Simulation summary

RPBE//r²SCAN+rVV10 gives the reaction Ge2H6(g) → Ge2H5* + H* (dissociative adsorption) at the two atoms of one dimer (bare Ge and bare Ge) on otherwise Cl-covered Ge(001)-2×1 (2.56 nm² cell) (remark: not checked against measurements) a binding energy before reaction (negative if bound) of -0.12 eV and an overall reaction energy, from the separated reactants to the product of -0.89 eV.
HSE06-D3(BJ)//r²SCAN+rVV10 with a CCSD(T) cluster correction gives the etch step (*Si)2(*SiF)Si• + SF4(g) → (*Si)2(*SiF)SiF + SF3(g) (the dangling bond taking F from SF4) on Si(100)(2×1) with two F atoms per dimer (one on each Si) (1.18 nm² supercell) (remark: not checked against measurements) a binding energy of the reactant to the surface (negative if bound) of -0.05 eV and an adsorbed product complex energy with respect to the isolated reactants of -1.73 eV.
RPBE//r²SCAN+rVV10 gives the ligand transfer F* + CF3COOH → CF3COO* + HF, which hands CF3COO to a top Si atom (originally bonded to 3 O and 1 F) on SiO₂(101) (α-cristobalite) with 4.9 F nm⁻² (surface unit cell of 1.63 nm²) (remark: not checked against measurements) an initial-state adsorption energy E_ads (negative values indicate binding) of 0.18 eV, a reaction energy ΔE = E(separated products) − E(separated reactants) of 1.00 eV, a final-state energy before desorption, relative to the separated reactants of 1.44 eV and a reaction energy of the product desorption step of -0.44 eV.